When MgZnGa4 (Pmmm) is calculated with r2SCAN meta-GGA, the free-carrier plasma frequency is 9.72 eV, the rms Fermi velocity ⟨v_F²⟩^(1/2) is 13.7 ×10⁵ m/s, the ρλ is 7.42 ×10⁻¹⁶ Ω m², the minimum plasma frequency is 9.26 eV, the maximum plasma frequency is 10.31 eV and the product of bulk resistivity and mean free path (ρ_0λ) along the optimal axis is 6.81 ×10⁻¹⁶ Ω m².
When Sc4MgRh5 (P4/mmm) is calculated with r2SCAN meta-GGA, the free-carrier plasma frequency is 4.34 eV, the rms Fermi velocity ⟨v_F²⟩^(1/2) is 6.66 ×10⁵ m/s, the ρλ is 19.1 ×10⁻¹⁶ Ω m², the minimum plasma frequency is 4.18 eV, the maximum plasma frequency is 4.64 eV and the product of bulk resistivity and mean free path (ρ_0λ) along the optimal axis is 16.7 ×10⁻¹⁶ Ω m².